Simulation summary

## C<sub>12</sub>H<sub>26</sub>N<sub>6</sub>O<sub>8</sub> (space group P-1)
r2SCAN+rVV10 results
elastic stiffness constant C<sub>45</sub>: -10.0 GPa
elastic stiffness constant C<sub>46</sub>: 4.9 GPa
elastic stiffness constant C<sub>56</sub>: 1.6 GPa

## La<sub>2</sub>Pd<sub>4</sub>Ga<sub>5</sub> (space group Fmmm)
r2SCAN results
width of the photon-energy range with hyperbolic dispersion: 0.00 eV
mean imaginary dielectric constant ε₂ due to interband transitions at wavelengths of 800 to 2500 nm: 39